Formula	Space group	Case	Functional	Result
ordered VPtS0.5Se3.5	Pm, no. 6	Te_{Se} defect (site 2 of 7), substituted fraction x = 1/14	r²SCAN	spin polarisation near the Fermi level 50.86 %; net μ_spin per cell 3.991 μ_B; max. atomic spin moment ms 1.295 μ_B
V3RuRh4	Amm2, no. 38	Mn_{V} defect (site 1 of 3), substituted fraction x = 1/12	r2SCAN+rVV10	spin polarisation near the Fermi level 5.23 %; max. atomic spin moment ms 3.628 μ_B
ordered Hf0.8Zr0.2Co(110) surface	P4/mmm, no. 123	4.4 Å slab	r²SCAN	spin polarisation near the Fermi level -20.77 %
VSiSb(100) surface	P4/nmm, no. 129	5.3 Å slab	MVS	spin polarisation near the Fermi level -43.84 %; max. atomic spin moment ms 1.788 μ_B